{"compound": "hydroxylated α-cristobalite SiO₂(101) (single silanols, 4.9 OH/nm²)", "system": "band of the O-C stretch of CH3 bonded to O (mixed with the Hf-O stretch of O bonded to C and Hf; the highest in wavenumber of 3 such; one mode per cell) at the reacting site before the step O-Hf(OMe)3* + H2S → O-Hf(OMe)2(SH)* + MeOH (earlier: Hf(OMe)4 monomer binds at O-H and loses OMe as MeOH), 1.6 nm² supercell", "method": "PBEsol", "remark": "not checked against measurements; rough, from few k-points", "integrated IR absorption intensity per cell, summed over both in-plane polarisations [km/mol]": 160}